- the gas-phase ion-pair formation e⁻ + AlH2(OH) → AlH2⁺ + OH⁻ + e⁻: ωB97M-V//ωB97X-D3(BJ) (remark: not checked against measurements) minimum energy thermochemically required for the reaction at 0 K 10.85 eV
- Ta(110) with 3.3 Br per nm² on its terrace, etch step *TaBr3 + *Br → TaBr4(g) (the Ta is an adatom, and takes Br from the terrace), 1.23 nm² cell: r2SCAN+rVV10 (remark: not checked against measurements) E_rxn to the adsorbed product (lowest-energy configuration found) 0.29 eV
- O-deficient orthorhombic Pca2_1 HfO₂ with uncompensated vacancies on 1.56% of the O sites, (001) film at 0% biaxial strain, Hf32O63 cell, single domain, axis 1 the long one and 3 along the polarization as counted from fluorite: DFT-r2SCAN (remark: not checked against measurements) piezoelectric constant e33 -1.38 C/m2, piezoelectric constant e31 -1.72 C/m2, piezoelectric constant e32 -1.43 C/m2, piezoelectric constant e15 -0.27 C/m2, piezoelectric constant e24 0.63 C/m2
- clean Co(0001), reaction MoCl5 → MoCl4* + Cl* at a full inhibitor layer of (dimethylamino)trimethylsilane (bound by SiMe3(NMe2) → SiC5H14N* + ½ H2; 2.0 per nm²), less one molecule per cell,, 1.47 nm² cell, gas at 10 Pa: transition-state theory on optB88-vdW//r2SCAN+rVV10 (remark: not checked against measurements; with estimated vibrations) Arrhenius activation energy at 400 °C, relative to the adsorbed state 0.21 eV, log10 of the rate constant from the adsorbed state in s⁻¹ at 400 °C 11.7, log10 of the backward rate constant (s⁻¹) at 400 °C 12.9, log₁₀ of the forward reaction rate per surface site (s⁻¹) at 400 °C, back reaction ignored 4.1
- the gas-phase reaction AlF → Al + F: r2SCAN+rVV10//PBE0-D3(BJ) (remark: not checked against measurements) molar enthalpy of reaction at 298 K 668.0 kJ mol⁻¹
- the aqueous oxidation of the Ge-Si bond of GeH(SiH3)F-SiH3 (a cluster model of SiGe) by peracetic acid, 3 further explicit waters, etchant at 1 mol/L, multistep oxidation: ωB97M-V/SMD//B3LYP-D4 (remark: this method missed its lab check) relative Gibbs energy of the pre-reactive complex (25 °C, separated reactants as zero) 19.3 kJ mol⁻¹, free energy of activation from the separated reactants to the first transition state at 25 °C (Si–O bond formation with 3 hydrogen transfers) 75.9 kJ mol⁻¹, relative Gibbs energy of the intermediate (bond unbroken, 25 °C, separated reactants = 0) 75.5 kJ mol⁻¹, Gibbs energy of the second transition state relative to the separated reactants (Ge-O forms, Ge-Si breaks, O-O breaks and H transfer, 25 °C) 88.7 kJ/mol, ΔG of the product complex vs. separated reactants (25 °C) -434.8 kJ mol⁻¹
- the gas-phase dissociation CoOBr2⁺ (rearranged) → CoOBr⁺ (rearranged) + Br: ωB97M-V//ωB97X-D3(BJ) (remark: not checked against measurements; unsure, as CCSD(T) disagrees) reaction energy for dissociation at 0 K 1.93 eV
- Cl⁻ production by DEA to gas-phase SiCl(NH₂)₂ with Si(NH₂)₂ as the neutral fragment: B2GP-PLYP-D3(BJ)//ωB97X-D3(BJ) (remark: not checked against measurements) minimum energy thermochemically required for the reaction at 0 K -0.76 eV
- clean MgO(100) surface, etch step NF3(g) → F (on 1 Mg) + NF2 (on 3 Mg and 1 O) (NF3 breaking its N-F bond), 1.41 nm² cell: r2SCAN+rVV10 (remark: charges from the smooth valence density) overall Bader (AIM) charge on the atoms of gas-phase origin at the TS geometry -0.48 e, sum of the Bader charges of the atoms from the gas phase (products adsorbed) -1.00 e
- *SiBr₄ → *SiBr₃ + *Br on TaSi₂(10-12) (Si-terminated): optB88-vdW//rev-vdW-DF2 (remark: the same calculation in rev-vdW-DF2 missed its lab check) energy barrier for the surface reaction from the adsorbed initial state 0.37 eV, apparent activation energy relative to the gas-phase reactant -0.27 eV
- (101) surface of α-cristobalite SiO₂ with a single-silanol density of 4.9 nm⁻², etch step (*O)3Zr(OH) + HCl(g) → (*O)3ZrCl + H2O(g) (HCl replacing OH; Zr in place of the reacting Si atom), 1.63 nm² cell: r2SCAN+rVV10 ZPE correction to the reaction energy (separated reactants → separated products) 0.07 eV
- F on O's site in a stack of amorphous SiO2 between Mo(110) electrodes with 1.8 more O per nm², 3.2 Å from the electrode's outer plane at interface 1, in the amorphous SiO2, at a site bonded to 2 Mo + 1 Si, 8.9×10¹³ per cm²: LAK (remark: one site in one model; the defect moves or rebonds away from this site; includes another atom's leaving its site; includes a wider rearrangement of the stack; not checked against measurements) E_f at the electrode's EF (F₂ and O₂ molecule references) -0.47 eV